Sm4AsS3 (space group C2/m), (31-1) surface by r2SCAN => vacuum work function 2.5 eV
CsNa2Sc2Se6Ti (space group No. 164) by r2SCAN => ΔE_f -1.7 eV/atom
NiAs-type iron(II) selenide by r2SCAN => maximum atomic magnetic moment μ_max 3.29 Bohr magnetons, magnetisation μ_0M 0.00 T, FM stabilisation energy against the most favourable competing order -179 meV per magnetic atom
Ga2HfS6Zn (space group No. 15) by r²SCAN+rVV10 => D_calc 4.68 g/cm^3, decomposition energy ΔE_d (compound minus competing phases) 123 meV per atom, atomization energy per atom 4.33 eV/atom